DFT results

| Formula | Symmetry | Case | Method | Remark | Result |
|---|---|---|---|---|---|
| tetragonal KTiF2Cl2 | P4/mmm | V(K)^{×} defect, 24-atom cell | DFT (PBEsol) | - | DOS near EF (about ±0.4 eV) 0.426 states/eV per atom; spin polarization near EF 88.96 %; total spin moment ms of the cell 3 μB; largest on-site spin moment 0.570 μB |
| monoclinic Ga2AsSb | Cm | Be(Ga) defect (site 8 of 8), 1 in 24 | DFT (PBEsol) | - | a-axis lattice constant 13.73 Å; length of lattice vector b 4.139 Å; lattice constant c 14.37 Å; average distance from the dopant site to its 4 nearest neighbors 2.352 Å; relative change in volume per atom -1.652 % |
| MnCoGa2 | I4/mmm | Al substituting for Ga, 1 in 16 | DFT (r2SCAN) | doubtful: it relaxed to a cell whose proportions differ from the given one's by over 8% | energy of substitution -0.33 eV |
| tetragonal Si5GeSn4 | I-4m2 | B(Si) defect (site 3 of 3), 1 in 15 | hybrid DFT (HSE06) | - | calculated largest eigenvalue gap in the neighborhood of the Fermi level 0.758 eV; calculated energy separation between the highest filled and lowest empty states 0.000 eV |
| Mg2Ru2Sn | - | (100) film, about 10 Å thick (on the ordered crystal's own axes), with Ag for the outermost Mg | hybrid DFT (HSE06) | - | calculated electronic band gap 0.00 eV |
| trigonal Cd5HgSe3Te3 | P3m1 | V(Te)^{×} defect (site 2 of 3), 36-atom cell | rSCAN | - | calculated largest eigenvalue gap in the neighborhood of the Fermi level 0.613 eV; calculated energy separation between the highest filled and lowest empty states 0.613 eV |
| hexagonal AcAt3 | P63/m | (0001) slab, 7.4 Å film | hybrid DFT (HSE06) | - | calculated electronic band gap 2.87 eV |
| tetragonal Tl2MnCl2Br4 | I4/mmm | - | PBEsol+SOC | - | calculated electronic band gap 0.48 eV |
| tetragonal Cu2MnSiS4 | I-42m | - | DFT (r2SCAN) | - | net spin moment 0.62 Bohr magnetons per atom |
| trigonal TaWMo2C4 | P3m1 | (11-20) slab, 4.4 Å film | DFT (PBEsol) | - | DOS near EF (about ±0.2 eV) 0.662 states/eV per atom |
| tetragonal Zr4PdPt3In8 | I4/mmm | - | PET-OMat-S (machine-learned potential) | - | K0 108 GPa |
| MgGa2 | - | (0001) film, about 10 Å thick, with Al for the outermost Ga | rVV10 | - | electron work function 4.34 eV |